First-principles data

According to LDA, Ti5Al2C3 (R-3m) (+3% biaxial strain in the (0001) plane, other dimensions held) has a nearest-neighbor distance averaged over all atoms of 2.261 angstrom, a shortest C–neighbor distance in the first coordination shell of 2.074 angstrom and a largest C–ligand distance in the first coordination shell of 2.201 angstrom.
At the PBE+D3(BJ) level, BiSb3SeTe5 (R3m) (+3% uniaxial strain along [1-100], other dimensions held) shows a nearest-neighbor distance averaged over all atoms of 3.021 angstrom, a shortest Sb–neighbor distance in the first coordination shell of 2.850 angstrom and a largest Sb–ligand distance in the first coordination shell of 3.209 angstrom.
According to PBEsol, Cu2Se (R-3m, no. 166) (using the Cu2S cell parameters) has a nearest-neighbor distance averaged over all atoms of 2.300 angstrom and an average nearest-neighbor distance at the 4-coordinate Se site of 2.315 angstrom.
According to PBE, SrHfO3 (Pm-3m, no. 221) (using the SrTiO3 cell parameters) has a nearest-neighbor distance averaged over all atoms of 2.134 angstrom and an average nearest-neighbor distance at the 6-coordinate Hf site of 1.971 angstrom.
According to PBEsol, Y3ReB7 (Cmcm, no. 63) ((001)-plane biaxial strain: -2.4%, cell clamped out of plane) has a nearest-neighbor distance averaged over all atoms of 2.050 angstrom, a shortest B–neighbor distance in the first coordination shell of 1.765 angstrom and a largest B–ligand distance in the first coordination shell of 1.938 angstrom.
At the PBEsol level, a free-standing 2D crystal of WTeSe (both in-plane lattice constants changed by +1.5%) shows a nearest-neighbor distance averaged over all atoms of 2.592 angstrom, a geometric thickness (center to center of the outermost atoms) of 3.725 angstrom, a shortest W–neighbor distance in the first coordination shell of 2.532 angstrom and a largest W–ligand distance in the first coordination shell of 2.716 angstrom.
At the PBE+D3(BJ) level, BiTeCl (P6_3mc, no. 186) ((0001)-plane biaxial strain: +1.6%, cell clamped out of plane) shows a nearest-neighbor distance averaged over all atoms of 3.003 angstrom, a shortest Bi–neighbor distance in the first coordination shell of 2.987 angstrom and a largest Bi–ligand distance in the first coordination shell of 3.036 angstrom.
According to r²SCAN, NiAs-type NiBi (P63/mmc) (+2% uniaxial strain along [0001], other dimensions held) has a nearest-neighbor distance averaged over all atoms of 2.698 angstrom, a shortest Ni–neighbor distance in the first coordination shell of 2.668 angstrom and a largest Ni–ligand distance in the first coordination shell of 2.728 angstrom.
According to PBEsol, IrNiCu4Ga4 (P4mm, no. 99) ([001] axis strained by -2.25%, remaining dimensions unchanged) has a nearest-neighbor distance averaged over all atoms of 2.516 angstrom, a shortest Ga–neighbor distance in the first coordination shell of 2.479 angstrom and a largest Ga–ligand distance in the first coordination shell of 3.038 angstrom.
According to PBEsol, Ca2TiSiO6 (P4/mmm, no. 123) ([110] axis strained by +1%, remaining dimensions unchanged) has a nearest-neighbor distance averaged over all atoms of 1.970 angstrom, a shortest O–neighbor distance in the first coordination shell of 1.717 angstrom and a largest O–ligand distance in the first coordination shell of 1.883 angstrom.
At the PBEsol level, fluorite-type PtAl2 (Fm-3m, no. 225) (using the PtGa2 cell parameters) shows a nearest-neighbor distance averaged over all atoms of 2.569 angstrom and an average nearest-neighbor distance at the 4-coordinate Al site of 2.569 angstrom.
At the PBEsol level, ScInAlN3 (I4mm, no. 107) ((001)-plane biaxial strain: +1.5%, cell clamped out of plane) shows a nearest-neighbor distance averaged over all atoms of 2.075 angstrom, a shortest N–neighbor distance in the first coordination shell of 2.030 angstrom and a largest N–ligand distance in the first coordination shell of 2.436 angstrom.
At the r2SCAN+rVV10 level, ordered Mo0.75W0.25Te2 (Imm2, no. 44) ((010)-plane biaxial strain: +2%, cell clamped out of plane) shows a nearest-neighbor distance averaged over all atoms of 2.739 angstrom, a shortest Te–neighbor distance in the first coordination shell of 2.737 angstrom and a largest Te–ligand distance in the first coordination shell of 2.743 angstrom.
At the PBE level, TiPt2Pd (P4mm, no. 99) (using the TiCo2Pd cell parameters) shows a nearest-neighbor distance averaged over all atoms of 2.580 angstrom and an average nearest-neighbor distance at the 12-coordinate Pt site of 2.696 angstrom.
At the PBEsol level, rutile TiO2 (P42/mnm) (+1.5% biaxial strain in the (001) plane, other dimensions held) shows a nearest-neighbor distance averaged over all atoms of 1.949 angstrom, a shortest Ti–neighbor distance in the first coordination shell of 1.949 angstrom and a largest Ti–ligand distance in the first coordination shell of 2.015 angstrom.
According to PBEsol, SnSi11 (Cm, no. 8) ((001)-plane biaxial strain: +3%, cell clamped out of plane) has a nearest-neighbor distance averaged over all atoms of 2.406 angstrom, a shortest Sn–neighbor distance in the first coordination shell of 2.541 angstrom and a largest Sn–ligand distance in the first coordination shell of 2.605 angstrom.
According to PBE+D3(BJ), ZrSSe (P3m1, no. 156) (using the SnSSe cell parameters) has a nearest-neighbor distance averaged over all atoms of 2.613 angstrom and an average nearest-neighbor distance at the 6-coordinate Zr site of 2.637 angstrom.
According to PBEsol, B1 AlN ([001], [110] shear strain component = +1.2%) has a nearest-neighbor distance averaged over all atoms of 2.022 angstrom, a shortest N–neighbor distance in the first coordination shell of 2.022 angstrom and a largest N–ligand distance in the first coordination shell of 2.022 angstrom.
At the PBEsol level, CuAl2B6 (C2/m, no. 12) ((001)-plane biaxial strain: -3.6%, cell clamped out of plane) shows a nearest-neighbor distance averaged over all atoms of 1.875 angstrom, a shortest Al–neighbor distance in the first coordination shell of 2.260 angstrom and a largest Al–ligand distance in the first coordination shell of 2.401 angstrom.
According to PBEsol, TiPdGe2 (Pmn2_1, no. 31) ([001], [100] shear strain component = +1.12%) has a nearest-neighbor distance averaged over all atoms of 2.564 angstrom, a shortest Ti–neighbor distance in the first coordination shell of 2.606 angstrom and a largest Ti–ligand distance in the first coordination shell of 2.680 angstrom.
At the PBEsol level, a free-standing 2D crystal of NbTe2 shows a nearest-neighbor distance averaged over all atoms of 2.786 angstrom, a geometric thickness (center to center of the outermost atoms) of 3.689 angstrom, a lattice parameter a of 3.617 angstrom and an average nearest-neighbor distance at the 3-coordinate Te site of 2.786 angstrom.
At the PBEsol level, a free-standing 2D crystal of In5GaTe2Se4 (both in-plane lattice constants changed by +3%) shows a nearest-neighbor distance averaged over all atoms of 2.666 angstrom, a geometric thickness (center to center of the outermost atoms) of 5.403 angstrom, a shortest Ga–neighbor distance in the first coordination shell of 2.516 angstrom and a largest Ga–ligand distance in the first coordination shell of 2.613 angstrom.
According to PBEsol, KSrFe4As4 (C2/m, no. 12) ([001] axis strained by +1%, remaining dimensions unchanged) has a nearest-neighbor distance averaged over all atoms of 2.490 angstrom, a shortest K–neighbor distance in the first coordination shell of 3.277 angstrom and a largest K–ligand distance in the first coordination shell of 3.873 angstrom.
According to PBE, La2NiLiSb4 (P-4m2) (+2% biaxial strain in the (100) plane, other dimensions held) has a nearest-neighbor distance averaged over all atoms of 2.950 angstrom, a shortest Ni–neighbor distance in the first coordination shell of 2.633 angstrom and a largest Ni–ligand distance in the first coordination shell of 2.655 angstrom.